| Compound | Symmetry | Method | Remark | Result |
|---|---|---|---|---|
| VSiSb | P4/nmm | SCAN | doubtful: it includes the strain energy of another functional's geometry | formation energy -0.30 eV per atom |
| LaPdIn2 | Cmcm | HSE06 hybrid DFT | - | density of states within about 0.4 eV of the Fermi level 0.480 states/eV per atom; highest zone-centre vibration of the computed cell 153.3 cm⁻¹ |
| Rb2TlNO4 | Imm2 | DFT (PBEsol) | doubtful | hole mass (harmonic mean over directions) 2.175 m_e |
| BaSrTiSe4 | P21/m | r2SCAN meta-GGA | - | volume 30.7 Å³ per atom |